Calculated properties

Q: What does DFT-r2SCAN give for RuB (space group P6₃/mmc, #194)?
A: The n(Ru 4d) per atom summed over filled states is 7.1, the E_F-referenced center of mass of the occupied Ru 4d partial DOS is -3.65 eV, the n(B 2p) per atom summed over filled states is 2.2 and the E_F-referenced center of mass of the occupied B 2p partial DOS is -4.40 eV.

Q: What does DFT-r2SCAN give for ScPt₆Al (space group P4/mmm, #123)?
A: The Fermi-level density of states is 0.65 per eV per atom.

Q: What does DFT-r2SCAN give for V₂FeRu₃ (space group P4/mmm, #123)?
A: The nearest-neighbour bond length d(V–Ru) is 2.53 Å and the nearest-neighbour bond length d(Fe–Ru) is 2.61 Å.

Task: estimate the r²SCAN+rVV10 result for Hg₃ZrSe₂Br₆ (space group P2₁/c, #14).
Answer: electron effective mass 1.00 m₀